Al3As3Bi2Ga3Sb (Cm) was studied in GGA-PBE, where its formation energy equals -0.19 eV per atom.
Within PBE+D3(BJ), an atomically thin sheet of Hf2Se6Ti (C2/m) (1L nanosheet) is found to have a formation energy of -1.14 eV per atom.
Ag2Fe3NiPt6 (C2/m) was studied in WC (remark: doubtful: it includes the strain energy of another functional's geometry), where its formation energy equals -0.05 eV per atom.
Within GGA-PBEsol, Al3InO6 (Pc) is found to have a formation energy of -2.68 eV per atom.
MoSi4W (C2/m) was studied in PET-OMat-S (machine-learned potential), where its formation energy equals -0.41 eV per atom.
Within BLYP, FeO6Pb2Ta (Fm-3m) is found to have a formation energy of -1.93 eV per atom.
Within LAK, Rh3Ru (Imm2) (remark: doubtful: it includes the strain energy of another functional's geometry) is found to have a formation energy of 0.06 eV per atom.
Within PET-OMat-S (machine-learned potential), gallane (Fd-3m) is found to have a formation energy of 0.22 eV per atom.
Within DFT-LDA, N2NbTi (I4_1/amd) (remark: doubtful: it includes the strain energy of another functional's geometry) is found to have a formation energy of -2.02 eV per atom.
Within PET-OMat-S (machine-learned potential), Al3As3In2P2 (R3m) is found to have a formation energy of -0.39 eV per atom.
Within MACE-MPA-0 (machine-learned potential), Fe2GeSi (Pmn2_1) is found to have a formation energy of -0.21 eV per atom.
LaPd2Sb2 (P4/nmm) was studied in PET-OMAD-S (machine-learned potential), where its formation energy equals -0.89 eV per atom.
N4NbTi2V (Pmmm) was studied in PET-OMat-S (machine-learned potential), where its formation energy equals -1.35 eV per atom.
Within PBE+D3(BJ), Ga2SSe (R3m) is found to have a formation energy of -0.64 eV per atom.
Within r2SCAN meta-GGA, GeSSe (Cc) (remark: doubtful: it includes the strain energy of another functional's geometry) is found to have a formation energy of -0.36 eV per atom.
H4MgO10Se2Zn (P-1) was studied in MACE-MPA-0 (machine-learned potential), where its formation energy equals -1.32 eV per atom.